DFT results

According to HSE06, triclinic Sb₄In₂Se₃S₅Cl₂ in P1, no. 1 has a calculated energy gap of 1.64 eV.
At the HSE06 level, orthorhombic BiBa₂RbO₅ in Immm, no. 71 shows a calculated energy gap of 3.03 eV.
At the PBEsol level, a (110)-oriented film of BiIrTh (≈7 Å thick, Th → Sc substitution at the outermost Th sites) shows a calculated energy gap of 0.00 eV.
According to LDA, a (100) film of YbRu2Si2 (about 8 Å thick, with Au for the outermost Ru) (remark: 4f levels left out) has a calculated energy gap of 0.00 eV.
According to HSE06+D3(BJ), a freestanding sheet of tetragonal Nb₅Se₂ in I4/mmm, no. 139 (2 ML) has a calculated energy gap of 0.00 eV.
At the PBEsol0 level, Sr4Nb3SbO14 in Cm shows a calculated energy gap of 4.55 eV.
At the r2SCAN level, the (10-10) surface of Ga3Al2SbN3As3 in P31m (10.3 Å film) (remark: doubtful: the cells may differ in a second way, such as a distortion that only some of them made, so their differences needn't come from the stated change) shows a calculated energy gap of 0.80 eV.
According to PBEsol+D3, monoclinic InAlZn₂N₂O₂ in Pc, no. 7 has a calculated energy gap of 1.08 eV.
According to WC, tetragonal BeNaP(100) in P4/nmm, no. 129 (9.4-Å-thick slab) has a calculated energy gap of 1.22 eV.
At the HSE06 level, orthorhombic MgSrGe₃(001) in Cmcm, no. 63 (8.1-Å-thick slab) shows a calculated energy gap of 0.00 eV.
According to HSE06, a (10-10)-oriented film of RhNaRb₂Br₆ (~13 Å thick, indexed on the ordered crystal's axes, outermost Rb replaced by Tl) has a calculated energy gap of 2.88 eV.
According to HSE06, hexagonal Ti₂C (dititanium carbide) in P-62m, no. 189 has a calculated energy gap of 0.00 eV.
According to HSE06, monoclinic Sn₃InPt₂Sr₂(010) in Cm, no. 8 (4.4-Å-thick slab) has a calculated energy gap of 0.00 eV.
At the PBEsol level, rhombohedral TlGdSe₂(11-20) in R-3m, no. 166 (6.2-Å-thick slab) shows a calculated energy gap of 0.30 eV.
At the WC level, rhombohedral AuPd₂Ca₄(10-11) in R-3m, no. 166 (12.7-Å-thick slab) shows a calculated energy gap of 0.00 eV.
According to HSE06, a (100)-oriented film of Sc₂YSb₃ (around 8 Å thick, {110} surface in the parent cubic setting, substitutional Lu on the outermost Y sites) has a calculated energy gap of 0.00 eV.